Calculated properties

rVV10 predicts that a two-dimensional structure of monoclinic CaPb₂O₂Cl₂ [C2/m] (1 layer thick) has a computed direct band gap of 3.052 eV. HSE gives rhombohedral ordered Cd₀.₂₅Zn₀.₇₅Te (112̄0) [R3m] (film thickness 6.5 Å) a computed direct band gap of 2.515 eV.